Calculated properties

MgLa2Ag (space group Fm-3m, cubic) was studied in PET-OMat-S (machine-learned potential), where its volume equals 29.7 Å³/atom. PbCd3Se2S2 (space group C2) (+1.5% shear strain between [001] and [010]) was studied in PBEsol, where its energy relative to the unstrained cell equals 0.218 meV/atom and its shear stress equals 0.165 GPa. CaCu4As2 (space group R-3m) was studied in r2SCAN (remark: without LO-TO splitting), where its top optical phonon equals 211 cm-1. Within r2SCAN, BaMg2Cu2 (space group I4/mmm) is found to have an energy of formation of -0.01 eV/atom. Hf3TiCN3 (space group P3m1, trigonal) was studied in v2-sregTM, where its theoretical band gap equals 0.00 eV. Nb4VZn (space group Amm2, orthorhombic) was studied in LDA, where its density of states within about 0.4 eV of the Fermi level equals 1.093 states/eV per atom. Within PBEsol, TaPdZn2 (space group P4/mmm, tetragonal) is found to have a bulk modulus of 169 GPa. Within r2SCAN, InAl6Sb7 (space group R3m, rhombohedral) is found to have a hole mass (harmonic mean over directions) of 0.236 m_e, a shear modulus (Hill average) of 30.77 GPa, a Young's modulus (Hill average) of 77.53 GPa, an elastic constant C11 of 99.98 GPa and an elastic constant C12 of 33.36 GPa. YIn2AlN4 (space group Cmmm, orthorhombic) was studied in SevenNet-0 (machine-learned potential), where its lowest optical phonon at the zone centre (negative if imaginary) equals -71.80 cm⁻¹. Within revTPSS, Ga3AlN2SbP (space group Cm, monoclinic) (remark: doubtful: it includes the strain energy of another functional's geometry) is found to have an energy of mixing from Ga3AlN2P2 and Ga3AlN2Sb2 in the Cmm2 structure of 76.94 meV/atom. Within PBEsol, LaPdZn2Si (space group I4mm, tetragonal) is found to have a phonon-limited resistivity at 300 K of 17.6 μΩ cm. Fe3Cu3Sb2As (space group P-6, hexagonal) was studied in r2SCAN (remark: not the ground state; without LO-TO splitting), where its top optical phonon equals 237 cm-1.